First-principles data

crystal	system	theory	remark	standard deviation of the defect formation energy across sites (q = 0) [eV]
V_O defect in amorphous In-Ga-Zn oxide, In/Ga/Zn = 5/1/6	Fermi level at the conduction band minimum, against ½O2	r2SCAN meta-GGA	a learned potential made the glass; not checked against measurements; some of its traps are shallow in r2SCAN, and may ionise in a larger cell	0.39